[hybrid DFT (HSE06)] Li3Hg2In3Se8 (space group P-4): E_f = -0.84 eV atom⁻¹
[MACE-MPA-0 (machine-learned potential)] Mo4Rh5Zn (space group P4/mmm): E_f = -0.23 eV atom⁻¹
[SevenNet-l3i5+D3(BJ) (machine-learned potential)] InSbSeTe2 (space group R-3m), atomically thin sheet, 1 layer thick: E_f = -0.19 eV atom⁻¹
[DFT (PBEsol)] ordered Mg0.2Cd0.8S0.6Te0.3Se0.1 (space group Pm): E_f = -0.61 eV atom⁻¹
[HSE06+D3(BJ)] Hf2SiAsTe2 (space group P-4m2) (remark: doubtful: it includes the strain energy of another functional's geometry): E_f = -0.92 eV atom⁻¹
[MACE-MPA-0 (machine-learned potential)] Hf2Ta5C7 (space group R-3m): E_f = -0.79 eV atom⁻¹
[rVV10] CoTeMoO6 (space group P2_12_12) (remark: not the ground state): E_f = -1.52 eV atom⁻¹
[hybrid DFT (HSE06)] SnPtS2Se2 (space group C2): E_f = -0.20 eV atom⁻¹
[MACE-MPA-0 (machine-learned potential)] Sn6GaBi (space group P4/mmm): E_f = 0.05 eV atom⁻¹
[DFT (PBEsol)] MnFe2Pt (space group I4/mmm) (remark: not the ground state): E_f = 0.02 eV atom⁻¹
[r2SCAN+D4] Cs2AgCl7 (space group I4/mmm): E_f = -1.22 eV atom⁻¹
[rev-vdW-DF2] Hf3Ta3W2C8 (space group P2/m) (remark: doubtful: it includes the strain energy of another functional's geometry): E_f = -0.64 eV atom⁻¹
[DFT (PBEsol)] Li6AsPS2Se6 (space group Cm): E_f = -0.75 eV atom⁻¹
[LAK] Li2Ba2BiSb (space group Imma) (remark: doubtful: it includes the strain energy of another functional's geometry): E_f = -0.93 eV atom⁻¹
[hybrid DFT (HSE06)] Rb3RhCl5F (space group Cm): E_f = -1.77 eV atom⁻¹
[PET-OMAD-S (machine-learned potential)] AgGaSe2 (space group Pna2_1): E_f = -0.41 eV atom⁻¹; vs expt.: AgGaSe2 (I-42d): formation enthalpy = -239.4 kJ/mol (298 K, EMF)
[DFT (PBEsol)] Ni5Cu2 (space group C2/m): E_f = 0.03 eV atom⁻¹
[DFT (LDA)] CoCuSn4 (space group P4/mmm) (remark: doubtful: it includes the strain energy of another functional's geometry): E_f = -0.08 eV atom⁻¹
[DFT (r2SCAN)] TiTa5Ge3 (space group R3): E_f = 0.03 eV atom⁻¹
[PET-OMat-S (machine-learned potential)] Mg2YGa4 (space group C2/c): E_f = -0.35 eV atom⁻¹
[DFT (r2SCAN)] TaVRuAl (space group F-43m): E_f = -0.56 eV atom⁻¹
[DFT (PBEsol)] GaAl3BAs5 (space group Imm2): E_f = -0.20 eV atom⁻¹
[DFT (r2SCAN)] Ni2Mo3O8 (space group P6_3mc) (remark: doubtful: a label or description may not fit the structure that was computed): E_f = -1.77 eV atom⁻¹
[DFT (PBEsol)] NaBaHgBi (space group F-43m): E_f = -0.64 eV atom⁻¹
[hybrid DFT (HSE06)] LaYAg2 (space group P4/mmm) (remark: doubtful: it includes the strain energy of another functional's geometry): E_f = -0.31 eV atom⁻¹
[PET-OMat-S (machine-learned potential)] CoPdB2 (space group P2_1/c): E_f = -0.08 eV atom⁻¹
[r2SCAN+rVV10] ordered Ni2Sn0.5Ge0.5S4 (space group F-43m): E_f = -0.41 eV atom⁻¹
[hybrid DFT (HSE06)] In4Se3S2 (space group C2/m): E_f = -0.55 eV atom⁻¹
[hybrid DFT (HSE06)] Sc2Pd2Ge3 (space group Cmcm) (remark: doubtful: it includes the strain energy of another functional's geometry): E_f = -0.86 eV atom⁻¹
[hybrid DFT (HSE06)] Cs2ScAgF6 (space group Fm-3m): E_f = -3.10 eV atom⁻¹
[DFT (LDA)] Si2Te3 (space group P-31m): E_f = 0.01 eV atom⁻¹; vs expt.: Si2Te3 (P-31c): formation enthalpy = -18.6 kcal/mol (298 K)
[hybrid DFT (HSE06)] Ti4FeNi (space group Cmmm) (remark: doubtful: it includes the strain energy of another functional's geometry): E_f = -0.06 eV atom⁻¹